Computed values

compound; space group; system; method; remark; result
Sn₈NiCoPd₂; I4/mmm; -; r²SCAN; -; "ρ 8.357 g/cm^3; mean nearest-neighbour distance 2.715 Å; a-axis lattice constant 6.285 Å; c lattice constant 12.88 Å; Ni–neighbour distance averaged over the 8 closest atoms 2.709 Å; Co–neighbour distance averaged over the 8 closest atoms 2.699 Å"
Ni₄Pd₄Pt; I4/mmm; neutral interstitial O, vs. pure elements, 27 atoms/cell; LDA; doubtful: it includes the strain energy of another functional's geometry; ΔEf -0.7 eV
TaNb5AsP5; P1; -; r²SCAN; -; "a-axis lattice constant 3.346 Å; unit cell dimension b 3.358 Å; c lattice constant 17.47 Å"
PdBaP(112̄0) surface; P6̄m2; slab thickness = 4.2 Å; optPBE-vdW; -; computed band gap 0.0 eV